compound & case & method & remark & result \\
\hline
GaSb (gallium(III) antimonide) & pair made of a Be-for-Ga substitution and a Ga-on-Sb antisite defect, charge -1, C3v symmetry, local vibrational mode: the 2nd highest of 2 found about its light atoms & HSE06 at r2SCAN's lattice & - & harmonic vibrational frequency (64-site supercell, single k-point) 254 cm^-1 \\
Sc2O3 with an amorphous structure & one Kr atom, at one cell's bottleneck, in a ring of 5 Sc and 5 O atoms, centred 1.29 Å from the nearest atom of the undisturbed glass, closest contact Kr to O 2.54 Å & transition-state theory on r2SCAN+rVV10 & not checked against measurements; a learned potential made the glass; bonds of the glass change; a lower path may be missing; uncertain by an order of magnitude or more; a real film may be far more permeable & log10 P at 25 °C for that cell (dilute-gas permeability P in mol/(m·s·Pa)) -113.8; log10 P at 200 °C for that cell (dilute-gas permeability P in mol/(m·s·Pa)) -77.0; log10 P at 400 °C for that cell (dilute-gas permeability P in mol/(m·s·Pa)) -58.4 \\